Computed values

Formula	Symmetry	Case	Theory	Remark	Result
SnRu₃Cr₂	P4/mmm, No. 123	on the lattice of Cr2Ru3Al	PBEsol	-	⟨dNN⟩ 2.520 Å; ⟨d⟩ from the Sn site to its 14 NNs 2.822 Å
IrNaRbF₆	P312, No. 149	-	PBEsol+SOC	doubtful	net magnetic moment μ 0.0 μ_B/atom
Ga₂In₂N₃As	Pm, No. 6	-	WC	-	DOS within ~0.2 eV of EF 0.106 states/eV per atom
ordered Sr₀.₅Ca₀.₅TiN₂	P4mm, No. 99	-	PBEsol	-	c13 79.35 GPa; c33 207.5 GPa; c44 50.77 GPa; νH 0.376